Computed values

r²SCAN gives P diffusion along the coincidence interface of Mo(001) with TiN(001) (8:9 surface unit cells, twist angle 45°, in-plane strain in TiN of -0.7% and -0.7%) (remark: this method missed its lab check; an idealized interface) a migration energy of the substitutional phosphorus–molybdenum vacancy complex along [010] of 2.50 eV, a migration energy of the substitutional phosphorus–molybdenum vacancy complex along [-100] of 2.50 eV, a P interstitial/interstitialcy migration energy, [010] direction of 2.00 eV and a P interstitial/interstitialcy migration energy, [-100] direction of 2.00 eV.